Computed values

Compound, Symmetry, Method, Remark, ΔE_mix vs. Cmcm Sb2O5 and Cmcm Nb2O5 [meV atom⁻¹]
NbSb3O10, Cm, r2SCAN meta-GGA, doubtful: it includes the strain energy of another functional's geometry, 7.476